{"compound": "AsF3 + O⁺ dissociation channel of isolated AsOF3⁺", "method": "ωB97M-V//ωB97X-D3(BJ)", "remark": "not checked against measurements", "dissociation energy at 0 K [eV]": 4.30}
{"compound": "amorphous Ta3N5", "system": "one H2O molecule, at one cell's lowest site, centred 2.36 Å from the nearest atom of the undisturbed glass, closest contact H to N 1.85 Å", "method": "r²SCAN on r²SCAN+rVV10 geometries", "remark": "not checked against measurements; a learned potential made the glass; bonds of the glass change; for the intact gas, which may also react with the glass", "solution energy (from the free gas, negative if bound) [eV]": -0.31}
{"compound": "Pca2_1 HfO2:(Y,Ge) with 12.5% Y and 6.25% Ge on the cation sublattice and 3.12% charge-compensating V_O on the O sublattice", "system": "stress-free, one quasi-random Hf26Y4Ge2O62 cell", "method": "r²SCAN+rVV10", "remark": "not checked against measurements", "lattice constant a [Å]": 5.230, "lattice constant b [Å]": 5.064, "lattice constant c [Å]": 5.093}
{"compound": "OH adsorbed on hydroxylated monoclinic HfO2(-111), with 2.3 terminal OH and 2.3 bridging OH per nm²", "system": "coverage 0.76 per nm², intact", "method": "r²SCAN+rVV10", "shortest bond from adsorbate O to surface Hf [Å]": 2.21, "largest change in O-H bond length on adsorption [Å]": -0.010}
{"compound": "loss of H⁺ from the neutral complex [Ta(C2O4)(OH)3(H2O)] to give [Ta(C2O4)(OH)4]⁻ in water", "system": "ligand, in any protonation state: oxalate", "method": "r²SCAN-D4/SMD//B3LYP-D4 with no outer waters and a literature proton hydration energy", "remark": "the same calculation in ωB97M-V/SMD missed its lab check; the method's mean absolute error on like measurements is 4.0 log units", "pKa at 25 °C": 0.8}
{"compound": "polar o-phase (Pca21) HfO2 (001) film with 6 layers of metal ions and vacuum on both sides", "system": "polar axis c, 1×2 cell, with 2 × (OH⁻ added on the positive face and H⁺ added on the negative face), doped with 2 Sc for Hf and 1 O vacancy per 52 Å² cell, dopants in the middle layers", "method": "r²SCAN+rVV10", "remark": "not checked against measurements", "mean effective coordination number of Sc": 5.8, "mean bond length of Sc [Å]": 2.131, "mean Bader charge of Sc [e]": 2.11, "shortest distance from Sc to Sc [Å]": 3.32, "shortest distance from Sc to O vacancy [Å]": 2.03, "mean change in the bond vectors far from the dopants [Å]": 0.14}
{"compound": "gas-phase ion-pair formation e⁻ + SnCl3(OSiMe3) → SnCl3⁻ + OSiMe3⁺ (rearranged) + e⁻", "method": "PBE0-D3(BJ)//ωB97X-D3(BJ)", "remark": "not checked against measurements", "thermochemical threshold energy at 0 K [eV]": 5.74}
{"compound": "amorphous Al2O3 surface bearing 7.2 OH groups per nm²", "system": "MoO2Cl2 adsorbed on a full inhibitor layer of iodoethane (bound by EtI + H* → C2H5* + HI; 4.5 per nm²), less one molecule per cell,, 1.11 nm² cell", "method": "r²SCAN+rVV10", "remark": "one patch of a glass that a learned potential made; the slab has a lower form", "shortest distance from the molecule's O to the surface's H [Å]": 1.92, "shortest distance from the molecule's Mo to the surface's O [Å]": 2.25, "height of the precursor's Mo above the undisturbed layer's top heavy atom [Å]": -0.5, "net Bader charge of the adsorbed molecule [e]": -0.19}
{"compound": "otherwise H-passivated Ge(001) 2×1 strained +1.5% in plane", "system": "reaction Cl* + H* → HCl(g) (recombinative desorption) at the two atoms of one dimer (Ge-Cl and Ge-H), 2.64 nm² cell", "method": "HSE06-D3(BJ)//r²SCAN+rVV10 with a ωB97M-V cluster correction", "remark": "not checked against measurements", "reaction energy (to the separated products) [eV]": 2.16}
{"compound": "bare monoclinic ZrO2(-111)", "system": "ordered monolayer of the phosphonic acid C6H7O3P (R-PO(OH)2 → RPO3H* + H*, R = phenyl, H* on a surface anion), 4.51 molecules per nm², 2 per cell", "method": "rev-vdW-DF2", "remark": "not checked against measurements", "reaction energy per molecule (from the uncoated surface and the gas, negative if favourable) [eV]": -2.78, "reaction energy per area (from the uncoated surface and the gas, negative if favourable) [eV/nm²]": -12.5}
{"compound": "surface reaction TaNF3(ads) + H(ads) → TaNF2(ads) + HF(ads) on N-terminated ε-TaN(10-11)", "method": "harmonic transition-state theory on rev-vdW-DF2", "remark": "this method missed its lab check on barriers; freeing the products takes more than this barrier; probably too high; only an estimate, as no saddle converged; a reactant or product has no intact minimum", "log10 of the forward rate constant in s⁻¹ (200 °C, per site at unit coverages)": -11.6, "log10 of the forward rate constant in s⁻¹ (300 °C, per site at unit coverages)": -7.1, "log10 of the forward rate constant in s⁻¹ (400 °C, per site at unit coverages)": -3.9}
{"compound": "isolated neutral Ir–Au diatomic system", "system": "lowest electronic state found, relative to the separate atoms", "method": "scalar-relativistic MP2", "remark": "not checked against measurements; lacks spin-orbit coupling, which matters here; less sure, as one determinant describes the pair poorly", "interaction energy (1.6 Å apart) [eV]": 19.75, "interaction energy (1.8 Å apart) [eV]": 6.244}
{"compound": "La,Ce-codoped m-Hf0.5Zr0.5O2 (P21/c), 12.5% La and 6.25% Ce per cation site, compensating V_O on 3.12% of O sites", "system": "stress-free, one quasi-random Hf13Zr13La4Ce2O62 cell", "method": "r2SCAN", "remark": "not checked against measurements", "computed band gap (counting any defect levels) [eV]": 2.21}
{"compound": "dissociative electron ionisation of an isolated CF2BrI molecule into CF2I⁺, atomic bromine and 2 outgoing electrons", "method": "B2GP-PLYP-D3(BJ)//ωB97X-D3(BJ)", "remark": "this method's mean absolute error is over its lab check's limit", "thermochemical threshold energy at 0 K [eV]": 10.69}
{"compound": "Cl on Si sites of the (131) twin boundary in the C54 polymorph of TiSi2", "system": "2.74 solute atoms per nm², with a the shortest axis and c the longest", "method": "LAK + Landauer transport", "remark": "the same calculation in r2SCAN missed its lab check on pure metals' clean boundaries; may not be converged", "specific resistance added to the clean boundary's [fΩ m²]": -0.060, "specific resistance [fΩ m²]": 1.85, "mean electron reflection probability [%]": 53.7, "Landauer conductance per area [×10¹⁵ S/m²]": 0.2908}
{"compound": "amorphous InGaZnO4", "system": "In atom (bonded to 6 O; 3.35 Å from the defect) at an O vacancy (charge +2; the missing O was bonded to 3 In and 1 Ga; nearest metals Ga at 2.1 Å, In at 2.3 Å, In at 2.4 Å, In at 2.5 Å and Zn at 3.1 Å)", "method": "LAK on r²SCAN geometries", "remark": "such values missed their lab check, which had only other elements; a learned potential made the glass; includes a lasting rearrangement of the glass", "quadrupole coupling C_Q of ¹¹⁵In [MHz]": 197}
{"compound": "a-Ga-Zn-O (cation ratio Ga:Zn = 1:1)", "system": "O atom (bonded to 3 Ga and 1 Zn at 1.81 to 2.32 Å), defect-free, quenched sample 1", "method": "HSE06 on r²SCAN geometries", "remark": "such values missed their lab check; a learned potential made the glass", "quadrupole coupling C_Q of ¹⁷O [MHz]": -3.27}
{"compound": "monoclinic molybdenum trichloride", "space_group": "#15", "method": "rev-vdW-DF2", "remark": "open d shells are described poorly without a U", "highest phonon frequency, without LO-TO splitting [cm-1]": 392, "zero-point energy [eV/atom]": 0.038, "vibrational entropy at 298 K per mole of formula units [J/(mol K)]": 118.9}
{"compound": "short-circuited Rh(001)/BaTiO3(001)/Rh(001) capacitor with a tetragonal P4mm film", "system": "16 cation planes thick, ending in TiO2 below and BaO above, fcc Rh strained to fit the film, abrupt single-domain model, polarized toward the top interface, reached by spontaneous reversal from the opposite polarity, at the interface that the polarization points toward", "method": "r²SCAN+rVV10", "remark": "not checked against measurements", "areal density of contacts from the film's Ba to the electrode's Rh [per nm²]": 31.8, "shortest length of contacts from the film's Ba to the electrode's Rh [Å]": 3.15, "mean length of contacts from the film's Ba to the electrode's Rh [Å]": 3.96}
{"compound": "a-InGaZnO (In:Ga:Zn = 5:1:6)", "system": "Zn atom (bonded to 4 O; 2.51 Å from the defect) at interstitial H (charge +1; as a hydroxyl; nearest metals Zn at 2.5 Å, Zn at 2.6 Å, In at 2.6 Å, In at 2.6 Å and In at 2.8 Å)", "method": "r2SCAN", "remark": "not checked against measurements; a learned potential made the glass; without the cell's charged background, about 0.2 eV higher per unit of positive charge; with the core hole its sign may differ", "initial-state Zn 1s binding-energy shift (relative to its element's mean in the defect-free film) [eV]": 0.04, "initial-state Zn 1s binding-energy shift (relative to the same atom without the defect) [eV]": 0.19}
{"compound": "monoclinic Al7ScN8", "space_group": "#8", "system": "Sb_Al center, an ordered alloy, on the 2a site with 4 N neighbours at a mean 1.91 Å", "method": "G0W0@r²SCAN + r²SCAN relaxation energies", "remark": "a charge may not be stable; the host's gap may be too narrow; not converged with the cell's size; not checked against measurements", "transition level above valence band (+2/+1) [eV]": 3.17, "transition level above valence band (+1/0) [eV]": 3.16}
{"compound": "Σ3 (111)[1-10] symmetric tilt grain boundary in bcc Mo", "system": "pulled along its normal at 0 K with the lateral lattice held, 30-site bicrystal 4.5 Å across at its narrowest with boundaries 14 Å apart, 450 eV cutoff, strain counted from the clean bicrystal's length", "method": "r2SCAN", "distance between the Mo-Mo neighbours that the load stretches most (at the highest stress) [Å]": 3.70, "radius of the largest void, to the nearest nucleus (at the highest stress) [Å]": 2.5, "largest lateral slip between neighbouring atoms (at the highest stress) [Å]": 0.3}
{"compound": "a shorted capacitor of polar (Pca21) HfO2 (111) between W-ended WN(0001) electrodes", "system": "6 cation planes thick, NiAs-type WN strained to fit the film, abrupt single-domain model, polarization counted from cubic fluorite", "method": "r²SCAN+rVV10", "remark": "this method missed its lab check; the electrode is strained by up to 5.0%; includes any change in the interface's bonding", "change in the electron barrier on polarization switching (pointing away from the electrode minus toward it) [eV]": -0.72, "change in the electron barrier on polarization switching (pointing away from the electrode minus toward it, scaled to a thick film) [eV]": -0.56, "effective screening length [Å]": -0.078}
{"compound": "bilayer of WSSe (S-W-Se from the bottom) on WSSe (Se-W-S from the bottom) midway between AbA BcB and AbA CaC stacking", "system": "sites lettered from the bottom, anions in capitals, doped by two symmetric gates, carriers at 300 K, atoms held fixed", "method": "LDA", "remark": "not checked against measurements", "electronic free energy relative to AbA BcB stacking with 3×10¹³ holes per cm² [meV per unit cell]": 21.16, "electronic free energy relative to AbA BcB stacking with 1×10¹³ holes per cm² [meV per unit cell]": 20.00, "electronic free energy relative to AbA BcB stacking with 0.3×10¹³ holes per cm² [meV per unit cell]": 19.48, "electronic free energy relative to AbA BcB stacking with no carriers [meV per unit cell]": 19.25, "electronic free energy relative to AbA BcB stacking with 0.3×10¹³ electrons per cm² [meV per unit cell]": 19.27, "electronic free energy relative to AbA BcB stacking with 1×10¹³ electrons per cm² [meV per unit cell]": 19.30}
{"compound": "the reaction OC(O)C(O)CC(O)O* → OC(O)CC(O)CO* + O* on Cu(111)", "method": "rev-vdW-DF2", "remark": "this method missed its lab check; a lower path, on which other bonds change too, may exist", "activation barrier from the adsorbed reactant [eV]": 1.33}
{"compound": "molybdenite (molybdenum disulfide)", "space_group": "#194", "system": "C_i center", "method": "HSE06", "distance from the C atom to its nearest neighbour, S (charge -1) [Å]": 1.64, "distance from the C atom to its nearest neighbour, S (charge -2) [Å]": 1.66}
{"compound": "transition state of the gas-phase reaction RuCp2 + SiH(OSiH3)3 → RuHCp + Si(OSiH3)3(cyclo[CHCHCHCHCH])", "system": "singlet path, step 1 of 2; second reactant: a molecular model of a hydride; surface modeled: silica", "method": "ωB97X-D3(BJ)", "Si-C distance (bond that the reaction forms) [Å]": 3.23, "Si-C Mayer bond order (bond that the reaction forms)": 0.05}
{"compound": "subsurface interstitial N under the Si-terminated MnP-type RhSi(011) surface", "system": "axes b < a < c, 1.3 N atoms/nm², most stable site up to 2.15 Å deep", "method": "rev-vdW-DF2", "vibrational frequency of N in the fixed host (lowest of three modes) [cm⁻¹]": 482, "vibrational frequency of N in the fixed host (middle of three modes) [cm⁻¹]": 567, "vibrational frequency of N in the fixed host (highest of three modes) [cm⁻¹]": 697}
{"compound": "bilayer of a-Al2O3 on top of a-InGaZnO4", "system": "model's 50 O atoms bonded to three Al in the amorphous Al2O3 in a stack", "method": "PBEsol on HSE06 geometries", "remark": "atoms' shifts narrowly missed their lab check; one small model of the interface; the band offset between the layers probably has the wrong sign", "mean initial-state O 1s binding-energy shift (relative to the mean line inside the amorphous InGaZnO4) [eV]": -0.80, "lowest initial-state O 1s binding-energy shift (relative to the mean line inside the amorphous InGaZnO4) [eV]": -1.84, "highest initial-state O 1s binding-energy shift (relative to the mean line inside the amorphous InGaZnO4) [eV]": -0.04}
{"compound": "isolated neutral Ne–Ni diatomic system", "system": "lowest electronic state found, classical scattering by the repulsive part of the potential, by centre-of-mass energy", "method": "scalar-relativistic ωB97M-V", "remark": "not checked against measurements", "momentum-transfer cross section (at 100 eV) [Å²]": 2.50, "momentum-transfer cross section (at 300 eV) [Å²]": 1.42, "momentum-transfer cross section (at 1000 eV) [Å²]": 0.679, "momentum-transfer cross section (at 3000 eV) [Å²]": 0.315}
{"compound": "hydrogen-terminated 4H-SiC(0001) with one Si-H bond per top-layer Si atom", "system": "etch step (*C)3SiH + F2(g) → (*C)2SiHF + *CF (F2 breaking the Si-C back bond), 0.98 nm² cell", "method": "HSE06-D3(BJ)//r²SCAN+rVV10", "remark": "on the hexagonally stacked one of this polytype's two terraces", "computed gap of the thin slab with its surface states (before the step) [eV]": 3.44, "highest occupied level of the slab (before the step, relative to vacuum) [eV]": -6.51, "lowest unoccupied level of the slab (before the step, relative to vacuum) [eV]": -3.07}
{"compound": "anatase titanium dioxide", "system": "H_i center, in its lowest form at each charge", "method": "DD-r²SCAN", "remark": "not checked against measurements", "relaxation volume (charge +1, Fermi level at the valence band top) [Å³]": 2.7, "relaxation volume (charge +1, Fermi level at the conduction band bottom) [Å³]": 2.5, "slope of the formation energy with tensile biaxial strain in the (001) plane (charge +1, Fermi level at the valence band top) [meV/%]": -29, "slope of the formation energy with tensile strain under uniaxial stress along [100] (charge +1, Fermi level at the valence band top, minimum over orientations) [meV/%]": -25, "slope of the formation energy with tensile strain under uniaxial stress along [100] (charge +1, Fermi level at the valence band top, maximum over orientations) [meV/%]": 2}